Simulation summary

[r²SCAN] Hf₃C₂Sn MAX phase, substitutional Cd impurity at the Sn site, 1/6 substitution: lattice parameter a = 3.322 Å, lattice parameter c = 19.77 Å, mean dopant–neighbour distance over the 12 closest atoms = 3.207 Å, ΔV_atom/V_atom = 0.199 %
[r²SCAN] rhombohedral LaYSeS in R3m, #160: lattice parameter a = 4.079 Å, lattice parameter c = 20.57 Å
[r²SCAN] tetragonal Ni₃AuZn₂ in P4/mmm, #123: lattice parameter a = 2.837 Å, lattice parameter c = 9.229 Å, crystallographic density Dx = 11.26 g/cm³, mean nearest-neighbour (NN) spacing = 2.487 Å, closest atom–atom distance = 2.444 Å
[r²SCAN] rhombohedral InAlAsSb in R3m, #160, substitutional Zn impurity at the In site (next to 1 As and 3 Sb), 1/8 substitution: lattice parameter a = 4.292 Å, lattice parameter c = 42.71 Å, mean dopant–neighbour distance over the 4 closest atoms = 2.559 Å, ΔV_atom/V_atom = -1.861 %
[PBEsol] monoclinic BaIrO₃ in C2/c, #15, substitutional Lu impurity at the Ba site (10-fold site), 1/6 substitution: lattice parameter a = 5.699 Å, lattice constant b = 9.796 Å, lattice parameter c = 14.15 Å, mean dopant–neighbour distance over the 10 closest atoms = 2.603 Å, ΔV_atom/V_atom = -1.701 %
[r²SCAN] trigonal BaCuO₆I in P312, #149, substitutional S impurity at the O site, x_S = 2.08%: lattice parameter a = 5.173 Å, lattice parameter c = 5.818 Å, mean dopant–neighbour distance over the 2 closest atoms = 2.336 Å, ΔV_atom/V_atom = 1.112 %
[r2SCAN+D3(BJ)] monoclinic In₄Ga₄SSe₇ in Cm, #8, substitutional Sn impurity at the Ga site (site 1 of 4), 1/8 substitution: lattice parameter a = 33.62 Å, lattice constant b = 3.884 Å, lattice parameter c = 6.795 Å, mean dopant–neighbour distance over the 4 closest atoms = 2.737 Å, ΔV_atom/V_atom = 1.682 %
[r²SCAN] Mn2NiO8, Tc substituting for Mn in a sheet, 1 in 6: lattice parameter a = 4.998 Å, thickness excluding van der Waals radii = 6.715 Å, mean dopant–neighbour distance over the 4 closest atoms = 1.716 Å, ΔA_atom/A_atom = 2.332 %